amorphous SiO2 with 4.1 OH per nm², reaction C11H19O2* + H2O → Hthd + OH* at a full inhibitor layer of 2,2,6,6-tetramethyl-3,5-heptanedione (enol) (bound by Hthd + OH* → C11H19O2* + H2O; 1.4 per nm²), 1.45 nm² cell; HSE06-D3(BJ)//r2SCAN+rVV10 (remark: r2SCAN+rVV10 missed its lab check on layers' densities and losses; one patch of a glass that a learned potential made; the reference surface relaxed to a lower form; the slab has a lower form); reaction barrier from the adsorbed state 1.24 eV; transition-state level, with the zero of energy at the separated reactants 0.88 eV; reaction energy before product desorption, relative to the separated reactants -0.22 eV; reaction energy from the separated reactants to the separated products 0.48 eV; energy of desorption of the volatile product 0.69 eV
clean Si(111)-2×2 with adatoms, reaction SiH2Cl2(g) → SiH2Cl* + Cl* (dissociative adsorption; SiH2Cl goes to the Si rest atom and Cl to the Si adatom) at an adatom and the nearest rest atom (bare Si and bare Si), 1.54 nm² cell; r2SCAN+rVV10 (remark: this method missed its lab check on barriers); energy barrier measured from the adsorbed state 0.28 eV; ΔE‡ measured from the infinitely separated reactants -0.09 eV; activation energy of the reverse reaction 2.01 eV; overall energy barrier (largest rise from any state to a later one) 0.28 eV